hexagonal Al3AuHf3Si2 (P-62m)
functional: optB88-vdW
E_form: -0.50 eV/atom

orthorhombic W2MoN6 (C222)
functional: DFT-PBEsol
E_form: -0.16 eV/atom

rhombohedral In4HgSb4S (R3m)
functional: PET-OMat-S (machine-learned potential)
E_form: -0.12 eV/atom

tetragonal AlIn2P2As (I-4m2)
functional: DFT (r2SCAN)
E_form: -0.47 eV/atom

Rh4AlGaSi4 (C2/m)
functional: r²SCAN+rVV10
remark: doubtful: it includes the strain energy of another functional's geometry
E_form: -0.65 eV/atom

rhombohedral Al2In5Sb3As4 (R3m)
functional: r²SCAN+SOC
remark: doubtful: it includes the strain energy of another functional's geometry
E_form: -0.32 eV/atom

rhombohedral ScCdS2 (R-3m)
functional: hybrid DFT (HSE06)
E_form: -1.28 eV/atom

monoclinic PtNi2B3 (C2/m)
functional: DFT (r2SCAN)
E_form: -0.13 eV/atom

hexagonal Ir3Ru3V2 (P-6m2)
functional: DFT (r2SCAN)
E_form: -0.36 eV/atom

orthorhombic Pt2TaMg (Pmm2)
functional: PET-OMAD-S (machine-learned potential)
E_form: -0.72 eV/atom

trigonal W5Ti (P-3m1)
functional: DFT-PBEsol
E_form: -0.08 eV/atom

monoclinic ordered ZrS1.25Se0.75 (Cm)
functional: r²SCAN+D3(BJ)-ATM
E_form: -1.57 eV/atom

monoclinic Cd2Cu2Ba2S5 (C2/m)
functional: SG4
E_form: -1.02 eV/atom

cubic Cu4AuSb (F-43m)
functional: r²SCAN+SOC
E_form: 0.09 eV/atom

orthorhombic SrCaMgAsBi (Cmc2_1)
functional: DFT (LDA)
E_form: -0.99 eV/atom

BaYAuTe3 (Cmcm)
functional: DFT-PBEsol
E_form: -1.25 eV/atom